{"formula": "chalcopyrite magnesium silicon arsenide", "case": "(100) biaxial strain, ε = -1.5%", "xc": "DFT-r2SCAN", "onset of strong absorption (10 per μm) [eV]": 2.644, "reflectance at 589 nm [%]": 30.83, "refractive index at 589 nm": 3.497, "extinction coefficient at 589 nm": 0.005, "refractive index at 193 nm": 1.621, "extinction coefficient at 193 nm": 2.465}
{"formula": "orthorhombic B6NP5", "sg": "#25", "case": "(001) biaxial strain, ε = +1.5%", "xc": "DFT-PBEsol", "onset of strong absorption (10 per μm) [eV]": 3.396, "reflectance at 589 nm [%]": 28.87, "refractive index at 589 nm": 3.321, "extinction coefficient at 589 nm": 0.077, "refractive index at 193 nm": 3.036, "extinction coefficient at 193 nm": 3.529}
{"formula": "MgPbP2", "sg": "I-42d", "case": "+1.6% uniaxial strain along [001]", "xc": "r2SCANh", "onset of strong absorption (10 per μm) [eV]": 1.929, "reflectance at 589 nm [%]": 41.28, "refractive index at 589 nm": 4.329, "extinction coefficient at 589 nm": 1.044, "refractive index at 193 nm": 1.674, "extinction coefficient at 193 nm": 2.382}
{"formula": "trigonal Ga2Al2P3As", "sg": "#156", "xc": "CAM-B3LYP", "onset of strong absorption (10 per μm) [eV]": 5.966, "reflectance at 589 nm [%]": 18.16, "refractive index at 589 nm": 2.485, "extinction coefficient at 589 nm": 0.000, "refractive index at 193 nm": 4.019, "extinction coefficient at 193 nm": 0.564}
{"formula": "tetragonal CuAg3S2", "sg": "#88", "case": "under biaxial strain of +1.6% in the (001) plane, other dimensions fixed", "xc": "DD-r2SCANH", "onset of strong absorption (10 per μm) [eV]": 2.648, "reflectance at 589 nm [%]": 28.27, "refractive index at 589 nm": 3.267, "refractive index at 193 nm": 1.960, "extinction coefficient at 193 nm": 1.718}
{"formula": "cubic lithium arsenate", "sg": "#218", "case": "(001) biaxial strain, ε = -1.5%", "xc": "LAK", "onset of strong absorption (10 per μm) [eV]": 6.072, "reflectance at 589 nm [%]": 6.768, "refractive index at 589 nm": 1.703, "extinction coefficient at 589 nm": 0.000, "refractive index at 193 nm": 2.077, "extinction coefficient at 193 nm": 0.256}
{"formula": "trigonal YGeTaO6", "sg": "#149", "case": "(0001) biaxial strain, ε = -1%", "xc": "DFT-PBEsol", "onset of strong absorption (10 per μm) [eV]": 4.237, "reflectance at 589 nm [%]": 14.78, "refractive index at 589 nm": 2.249, "extinction coefficient at 589 nm": 0.000, "refractive index at 193 nm": 2.168, "extinction coefficient at 193 nm": 0.695}
{"formula": "K3Cd2F7", "sg": "I4/mmm", "case": "on the lattice of K3Zn2F7", "xc": "evGW@r2SCAN", "onset of strong absorption (10 per μm) [eV]": 10.61, "reflectance at 589 nm [%]": 2.722, "refractive index at 589 nm": 1.395, "extinction coefficient at 589 nm": 0.000, "refractive index at 193 nm": 1.440, "extinction coefficient at 193 nm": 0.000}
{"formula": "monoclinic MoPb3O6", "sg": "#12", "case": "(001) biaxial strain, ε = -2%", "xc": "DFT-PBEsol", "onset of strong absorption (10 per μm) [eV]": 1.987, "reflectance at 589 nm [%]": 35.80, "refractive index at 589 nm": 3.855, "extinction coefficient at 589 nm": 0.667, "refractive index at 193 nm": 2.042, "extinction coefficient at 193 nm": 1.429}
{"formula": "orthorhombic Ca4TeSF4", "sg": "#65", "case": "[010] axis strained by +2.4%, remaining dimensions unchanged", "xc": "DFT-HSE06", "onset of strong absorption (10 per μm) [eV]": 3.985, "reflectance at 589 nm [%]": 12.65, "refractive index at 589 nm": 2.104, "extinction coefficient at 589 nm": 0.000, "refractive index at 193 nm": 2.110, "extinction coefficient at 193 nm": 1.851}
{"formula": "monoclinic ZnPbMg2Te4", "sg": "#6", "case": "uniaxially strained by +1.5% along [100]", "xc": "DFT-r2SCAN", "onset of strong absorption (10 per μm) [eV]": 2.241, "reflectance at 589 nm [%]": 30.60, "refractive index at 589 nm": 3.448, "extinction coefficient at 589 nm": 0.299, "refractive index at 193 nm": 1.514, "extinction coefficient at 193 nm": 2.153}
{"formula": "orthorhombic zinc silicon nitride", "case": "[100]–[010] shear strain: +5.4%", "xc": "mBJ", "onset of strong absorption (10 per μm) [eV]": 5.881, "reflectance at 589 nm [%]": 12.08, "refractive index at 589 nm": 2.066, "extinction coefficient at 589 nm": 0.000, "refractive index at 193 nm": 2.757, "extinction coefficient at 193 nm": 0.335, "experiment": "ZnSiN2 (Pna21): refractive index 2.179 (film, at 676.4 nm, in the basal plane, TE min guided mode, assumed to be n_x)"}